DFT results

Crystal; System; Functional; Remark; Result
clean W(110); "reaction Hf(OtBu)4 → Hf(OtBu)3* + OtBu* (Hf(OtBu)4 = tetrakis(tert-butoxo)hafnium) at a full inhibitor layer of butanethiol (bound by BuSH → C4H9* + S* + ½ H2; 2.7 per nm²), cell footprint 1.48 nm², gas pressure set to 10 Pa"; transition-state theory on optB88-vdW//r2SCAN+rVV10; "not checked against measurements; the inhibitors move aside, over an unknown barrier; the product can fall back, so it assumes a further step that takes 1 s; with estimated vibrations"; "log10 of the net rate per site in s⁻¹, ignoring competing reactions (150 °C) -32.1; log10 of the net rate per site in s⁻¹, ignoring competing reactions (250 °C) -28.3; log10 of the net rate per site in s⁻¹, ignoring competing reactions (350 °C) -27.1"
methylated amorphous SiO2 (a model of SiOCH), with 2.8 Si-CH3 and 1.4 OH per nm²; reaction O-H* + HfCp2Me2 → O-Hf(C5H5)Me2* + CpH (HfCp2Me2 = bis(cyclopentadienyl)dimethylhafnium), 1.45 nm² cell, gas at 10 Pa; transition-state theory on HSE06-D3(BJ)//r2SCAN+rVV10; "r2SCAN+rVV10 missed its lab check on sticking probabilities; one patch of a glass that a learned potential made; the slab may have a lower form; with estimated vibrations"; "log10 of the net rate per site in s⁻¹, ignoring competing reactions (150 °C) -7.5; log10 of the net rate per site in s⁻¹, ignoring competing reactions (250 °C) -6.6; log10 of the net rate per site in s⁻¹, ignoring competing reactions (350 °C) -6.0; log10 of the net rate per site in s⁻¹, ignoring competing reactions (450 °C) -5.6"
a-Si3N4 surface bearing 4.3 NH2 groups and 4.3 NH groups per nm²; "reaction [C4H7O2]* + Ru(EtCp)2 → EtCp* + [C4H7O2]Ru(EtCp) (Ru(EtCp)2 = bis(ethylcyclopentadienyl)ruthenium) at a full inhibitor layer of butanoic acid (bound by nPrCOOH + NH2* → C4H7O2* + NH3; 4.3 per nm²), less one molecule per cell,, cell footprint 1.16 nm², gas pressure set to 10 Pa"; transition-state theory on ωB97M-V//r2SCAN+rVV10; "not checked against measurements; from a constrained structure, not a true saddle; its edge-sharing tetrahedra may be unusually reactive; one patch of a glass that a learned potential made; the final products' energy is unknown; the slab has a lower form; with estimated vibrations"; "log10 of the net rate per site in s⁻¹, ignoring competing reactions (150 °C) -55.5; log10 of the net rate per site in s⁻¹, ignoring competing reactions (250 °C) -45.2; log10 of the net rate per site in s⁻¹, ignoring competing reactions (350 °C) -38.1"
bare TiN(100) surface; "reaction [C6H5N]H* + MoCp2H2 → [C6H5N]MoH(C5H5)2* + H2 (MoCp2H2 = bis(cyclopentadienyl)dihydridomolybdenum) at a full inhibitor layer of aniline (bound by aniline → C6H6N* + ½ H2; 4.5 per nm²), less one molecule per cell,, cell footprint 1.78 nm², gas pressure set to 10 Pa"; transition-state theory on r2SCAN+rVV10; "not checked against measurements; a higher saddle may lie on the way; a spectator ligand has slipped on or left its metal; an unconfirmed saddle; other bonds change too; with estimated vibrations"; "log10 of the net rate per site in s⁻¹, ignoring competing reactions (150 °C) -38.5; log10 of the net rate per site in s⁻¹, ignoring competing reactions (250 °C) -31.3; log10 of the net rate per site in s⁻¹, ignoring competing reactions (350 °C) -26.4"
bare Ru(0001); "reaction Hf(NMe2)4 → Hf(NMe2)3* + NMe2* (Hf(NMe2)4 = tetrakis(dimethylamido)hafnium) at a full inhibitor layer of iodoethane (bound by EtI → C2H4* + I* + ½ H2; 2.5 per nm²), 1.57 nm² cell, gas at 10 Pa"; transition-state theory on optB88-vdW//r2SCAN+rVV10; "not checked against measurements; from a constrained structure, not a true saddle; the inhibitors move aside, over an unknown barrier; the product can fall back, so it assumes a further step that takes 1 s; with estimated vibrations"; "log10 of the net rate per site in s⁻¹, ignoring competing reactions (150 °C) -19.0; log10 of the net rate per site in s⁻¹, ignoring competing reactions (250 °C) -19.2; log10 of the net rate per site in s⁻¹, ignoring competing reactions (350 °C) -19.3"
bare C54-TiSi2(001); reaction Ru(EtCp)(NC4H4) → Ru(EtCp)* + NC4H4* (Ru(EtCp)(NC4H4) = (ethylcyclopentadienyl)(pyrrolyl)ruthenium), 1.57 nm² cell, gas at 10 Pa; transition-state theory on rev-vdW-DF2//r2SCAN+rVV10; "this method missed its lab check on sticking probabilities; a higher saddle may lie on the way; the adsorbed molecule has a nearly broken bond; the product can fall back, so it assumes a further step that takes 1 s; the slab has a lower form"; "log10 of the net rate per site in s⁻¹, ignoring competing reactions (150 °C) -2.4; log10 of the net rate per site in s⁻¹, ignoring competing reactions (250 °C) -1.9; log10 of the net rate per site in s⁻¹, ignoring competing reactions (350 °C) -1.5; log10 of the net rate per site in s⁻¹, ignoring competing reactions (450 °C) -1.2"
bare Mo(110); "reaction Ru(tmm)(CO)3 → Ru(tmm)(CO)3* (between the inhibitors; Ru(tmm)(CO)3 = tricarbonyl(trimethylenemethane)ruthenium) at a full inhibitor layer of ethanol (bound by EtOH → C2H5O* + ½ H2; 5.9 per nm²), 1.54 nm² cell, gas at 10 Pa"; transition-state theory on rev-vdW-DF2//r2SCAN+rVV10; "not checked against measurements; from a constrained structure, not a true saddle; the inhibitors move aside, over an unknown barrier; the top may be a constrained point on the way into the layer; with estimated vibrations"; "log10 of the net rate per site in s⁻¹, ignoring competing reactions (150 °C) -14.7; log10 of the net rate per site in s⁻¹, ignoring competing reactions (250 °C) -12.4; log10 of the net rate per site in s⁻¹, ignoring competing reactions (350 °C) -10.8"
bare Pt(111); "reaction [C4H9S]* + MoO2Cl2 → Cl* + [C4H9S]MoO2Cl at a full inhibitor layer of butanethiol (bound by BuSH → C4H9S* + ½ H2; 5.4 per nm²), 1.67 nm² cell, gas at 10 Pa"; transition-state theory on r2SCAN+rVV10; "not checked against measurements; from a constrained structure, not a true saddle; the top may be a constrained point on the way into the layer; with estimated vibrations"; "log10 of the net rate per site in s⁻¹, ignoring competing reactions (250 °C) -11.5; log10 of the net rate per site in s⁻¹, ignoring competing reactions (400 °C) -9.1; log10 of the net rate per site in s⁻¹, ignoring competing reactions (550 °C) -7.4"
Cu2O(100) with 5.6 bridging OH per nm² (a model of copper's native oxide), carrying the product of O-H* + Ru(PhEt)(Et-chd) → O-Ru(PhEt)(Et-chd·H)*; reaction Ru(PhEt)(Et-chd·H)* + H2 → Ru(Et-chd·H)(H2)* + PhEt, cell footprint 1.43 nm², gas pressure set to 10 Pa; transition-state theory on optB88-vdW//r2SCAN+rVV10; "not checked against measurements; a lower path may exist; from a constrained structure, not a true saddle; with estimated vibrations"; "log10 of the net rate per site in s⁻¹, ignoring competing reactions (150 °C) -5.5; log10 of the net rate per site in s⁻¹, ignoring competing reactions (250 °C) -3.7; log10 of the net rate per site in s⁻¹, ignoring competing reactions (350 °C) -2.5; log10 of the net rate per site in s⁻¹, ignoring competing reactions (450 °C) -1.6"
amorphous Al2O3 with 7.2 OH per 100 Å² of surface; "reaction O-[C2H5]* + MoCl5 → O-MoCl4* + [C2H5]Cl at a full inhibitor layer of iodoethane (bound by EtI + H* → C2H5* + HI; 4.5 per nm²), less one molecule per cell,, cell footprint 1.11 nm², gas pressure set to 10 Pa"; transition-state theory on HSE06-D3(BJ)//r2SCAN+rVV10; "not checked against measurements; one patch of a glass that a learned potential made; the slab has a lower form; with estimated vibrations"; "log10 of the net rate per site in s⁻¹, ignoring competing reactions (250 °C) -4.9; log10 of the net rate per site in s⁻¹, ignoring competing reactions (400 °C) -4.0; log10 of the net rate per site in s⁻¹, ignoring competing reactions (550 °C) -3.4"
amorphous TiO2 with 4.1 OH per 100 Å² of surface; "reaction O-[C3H9Si]* + Hf(NMe2)4 → O-Hf(NMe2)3* + [C3H9Si]NMe2 (Hf(NMe2)4 = tetrakis(dimethylamido)hafnium) at a full inhibitor layer of (dimethylamino)trimethylsilane (bound by SiMe3(NMe2) + H* → SiC3H9* + C2H7N; 3.4 per nm²), cell footprint 1.46 nm², gas pressure set to 10 Pa"; transition-state theory on optB88-vdW//r2SCAN+rVV10; "not checked against measurements; from a constrained structure, not a true saddle; one patch of a glass that a learned potential made; with estimated vibrations"; "log10 of the net rate per site in s⁻¹, ignoring competing reactions (150 °C) -14.0; log10 of the net rate per site in s⁻¹, ignoring competing reactions (250 °C) -12.5; log10 of the net rate per site in s⁻¹, ignoring competing reactions (350 °C) -11.4"
amorphous HfO2 with 6.7 OH per 100 Å² of surface; "reaction O-[C3H9Si]* + HfCp2Cl2 → O-Hf(C5H5)2Cl* + [C3H9Si]Cl (HfCp2Cl2 = dichlorobis(cyclopentadienyl)hafnium) at a full inhibitor layer of (dimethylamino)trimethylsilane (bound by SiMe3(NMe2) + H* → SiC3H9* + C2H7N; 2.5 per nm²), less one molecule per cell,, cell footprint 1.19 nm², gas pressure set to 10 Pa"; transition-state theory on rev-vdW-DF2//r2SCAN+rVV10; "not checked against measurements; one patch of a glass that a learned potential made; with estimated vibrations"; "log10 of the net rate per site in s⁻¹, ignoring competing reactions (150 °C) -23.3; log10 of the net rate per site in s⁻¹, ignoring competing reactions (250 °C) -18.9; log10 of the net rate per site in s⁻¹, ignoring competing reactions (350 °C) -15.9"
clean Cu(111); "reaction [C4H9S]* + Hf(OiPr)4 → OiPr* + [C4H9S]Hf(OiPr)3 (Hf(OiPr)4 = tetraisopropoxohafnium) at a full inhibitor layer of butanethiol (bound by BuSH → C4H9S* + ½ H2; 6.1 per nm²), less one molecule per cell,, cell footprint 1.48 nm², gas pressure set to 10 Pa"; transition-state theory on rev-vdW-DF2//r2SCAN+rVV10; "not checked against measurements; a higher saddle may lie on the way; a surface atom is drawn up, over an unknown barrier; an inhibitor lifts off the surface, over an unknown barrier; from a constrained structure, not a true saddle; the separated products may be too high; the true top may be higher; with estimated vibrations"; "log10 of the net rate per site in s⁻¹, ignoring competing reactions (150 °C) -29.8; log10 of the net rate per site in s⁻¹, ignoring competing reactions (250 °C) -24.9; log10 of the net rate per site in s⁻¹, ignoring competing reactions (350 °C) -21.5"
hydroxylated m-ZrO2(-111) with 4.5 bridging OH/nm²; reaction O-H* + MoOCl4 → O-MoOCl3* + HCl, cell footprint 1.33 nm², gas pressure set to 10 Pa; transition-state theory on HSE06-D3(BJ)//r2SCAN+rVV10; "r2SCAN+rVV10 missed its lab check on sticking probabilities; a lower path may exist; includes a rearrangement of the surface; the adsorbed product is no minimum"; "log10 of the net rate per site in s⁻¹, ignoring competing reactions (150 °C) 4.2; log10 of the net rate per site in s⁻¹, ignoring competing reactions (250 °C) 4.2; log10 of the net rate per site in s⁻¹, ignoring competing reactions (350 °C) 4.1; log10 of the net rate per site in s⁻¹, ignoring competing reactions (450 °C) 4.1"